Simulation summary

gas-phase reaction SbH2(NHMe) → SbH2 + NHMe by PBE0-D3(BJ) (remark: not checked against measurements) => bond strength as the dissociation enthalpy at T = 298 K 220.2 kJ/mol, ΔS_rxn at 298 K and 1 bar 163 J/(mol K)
bare W(110) versus amorphous Si2N2O with 1.7 NH2, 3.4 OH and 3.4 NH per nm², initial uptake of tetrakis(dimethylamido)hafnium after the inhibitor aniline (100 Pa; a full layer wherever it stays), precursor gas at 10 Pa by transition-state theory on r2SCAN+rVV10 (no better than guessing on published processes) (remark: this method missed its lab check on sticking probabilities; first steps on ideal surfaces, not a film's selectivity; one patch of a glass that a learned potential made; the limits are for a further step that takes 1 s or no time; the slab has a lower form; this approach missed its lab check on selectivity; uptake on W(110) is rough) => lower bound on the uptake rate on W(110) relative to that on Si₂N₂O at 350 °C, as log10 -4.0, upper limit of log10 of the uptake rate on W(110) over that on Si₂N₂O at 350 °C -3
gas-phase DEA reaction InHCl + e⁻ → InH + Cl⁻ by ωB97M-V//ωB97X-D3(BJ) (remark: not checked against measurements) => thermochemical reaction threshold ΔE(0 K) -0.87 eV
gas-phase dissociative ionization e⁻ + Zr(MeCp) → Zr + MeCp⁺ + 2 e⁻ by CCSD(T)//ωB97X-D3(BJ) (remark: not checked against measurements; a ground state's spin is unsure; an atom's spin-orbit lowering may be too small) => thermochemical reaction threshold ΔE(0 K) 12.05 eV
otherwise clean Si(111)-(2×2) with adatoms, reaction H* + H* → H2(g) (recombinative desorption) at an adatom and the nearest rest atom (Ge-H and Ge-H), A = 1.54 nm² per surface cell by r2SCAN+rVV10 (remark: not checked against measurements) => ΔE_rxn (separated products) 0.83 eV, pre-desorption reaction energy (to adsorbed products) 1.12 eV
surface reaction cyclo[C(CH₂CH₃)CH₂CH₂CH₂CH]* → cyclo[C(CH₂CH₃)CH₂CH₂CHCH]* + H* over the Si-terminated (111) plane of NiSi₂ by rev-vdW-DF2 (remark: not checked against measurements) => ΔE of reaction with adsorbates at infinite separation 0.08 eV
elementary step HI(ads) + O(ads) → OH(ads) + I(ads) on Mo(321) by r2SCAN+rVV10//rev-vdW-DF2 (remark: the same calculation in rev-vdW-DF2 missed its lab check) => barrier height from the separately adsorbed reactants 0.07 eV
a-SiO₂ with an OH site density of 4.1 sites/nm², reaction O-H* + RuO4 → O-RuO3(OH)* at a full inhibitor layer of benzotriazole (bound by benzotriazole + OH* → C6H4N3* + H2O; 2.1 per nm²), A = 1.45 nm² per cell by r2SCAN+rVV10 (remark: one patch of a glass that a learned potential made; the slab has a lower form) => Bader charge on the reacting H atom in the transition state 0.64 e, Bader charge on the reacting Ru atom in the transition state 2.37 e
interstitial O at the Σ9 (221)[1-10] symmetric tilt grain boundary in CsCl-type RuAl, 3.75 solute atoms per nm² by r2SCAN + Landauer transport (remark: this method missed its lab check on pure metals' clean boundaries; may not be converged) => solute-induced increase in specific grain boundary resistance 0.368 fΩ m², RA product 1.22 fΩ m², ⟨R⟩, average electron reflection probability 62.7 %, Landauer conductance per unit cross-sectional area 0.5145 ×10¹⁵ S/m²
glassy HfO₂, one N2 molecule by rev-vdW-DF2 on r2SCAN+rVV10 geometries (remark: not checked against measurements; a learned potential made the glass; for the intact gas, which may also react with the glass; in some cells the gas reacts beyond the saddle, or a lower path may be missing, or the gas is partly an ion, which semilocal DFT favours, or the gas only turns or shifts at the saddle) => median of ETS − E_gas for permeation over 5 cells (TS: highest point of the easiest path through the glass, gas: free-gas reference state) 4.84 eV, median percolation barrier for diffusion through 5 glass cells, each measured from its deepest site 3.58 eV
Rh (#225), freestanding (100) thin film (t = 0.76 nm), 4-atomic-layer slab, ordered O adsorption on the top side at a coverage of 6.9 × 10¹⁴ atoms/cm², conduction along [011] at 300 K by r²SCAN (remark: not checked against measurements; for the clean film: magnetic here, unlike the bulk, perhaps spuriously; for the clean film: functionals differ widely on its moments) => ballistic conductance relative to the clean film along the same crystal direction 0.754
gaseous FNO, name: nitrosyl fluoride by ωB97X-D3(BJ) => ZPE 0.209 eV